According to HSE06, a C dangling bond (backed by three Si, a C adatom over a second-layer C) with added H near the interface of SiO2 on the polar faces of 4H-SiC (0.4 Å into the amorphous SiO2 from interface 1, the Si face, (0001), of 4H-SiC against SiO2) (remark: one site in one model; a metastable level; a lower structure may be missing; the defect moves or rebonds away from this site; this method missed its lab check) has a thermodynamic transition level ε(+2/+1) relative to the 4H-SiC valence band maximum of 1.18 eV.